First-principles data

MnNi₄ (I4/m, No. 87) | GGA-PBEsol | net magnetic moment μ 0.00 μB per atom [experiment: Ni0.8Mn0.2 (alloy): saturation moment per atom = 0.43 μB (96 K, at elevated temperature, not extrapolated to 0 K, magnetization)]
alpha-germanium(II) sulfide, start: r²SCAN | GW (G₀W₀@r²SCAN) | calculated bandgap 1.70 eV [experiment: band gap = 1.6 eV]
Cu₃SbTe₄ (I-42m, No. 121) | HSE | formation energy from the elements -0.16 eV per atom
Hf₄BN₂ (Cmcm, No. 63), neutral nitrogen vacancy defect | r²SCAN | ΔM_tot per vacancy 0.00 Bohr magnetons
barium digermanate (Cmce, No. 64) | r²SCAN | density 6.13 g/cm^3 | energy relative to competing phases 29 meV per atom | cohesive energy (E_coh) 5.24 eV per atom
Na₄USe₅ (I4/m, No. 87) | r²SCAN | compression modulus 28 GPa
Ca₆PbO₈ (Fm-3m, No. 225) | r²SCAN | density 4.34 g/cm^3 | energy relative to competing phases 25 meV per atom | cohesive energy (E_coh) 5.33 eV per atom
Li₉Ag₄ (Fmm2, No. 42) | r²SCAN | atomic volume 16.9 Å³/atom
Ag8Cd4CoSn3Se12S4 (Cm) | r²SCAN+rVV10 | largest atomic magnetic moment 1.89 Bohr magnetons | μ_0M_s 0.01 T
Ba₂SnTe₃ (Pnma, No. 62) | r²SCAN+rVV10 | density 5.47 g/cm^3 | energy relative to competing phases 115 meV per atom | cohesive energy (E_coh) 3.96 eV per atom
Zn₃BeS₄ (R3m, No. 160) | r²SCAN | density 3.78 g/cm^3 | energy relative to competing phases 37 meV per atom | cohesive energy (E_coh) 3.51 eV per atom
Ba3NiO4 (R-3c), (11-20) surface, on: cation | r²SCAN (remark: with the NH3 split) | E_ads(NH₃) on a metal or metalloid ion -0.97 eV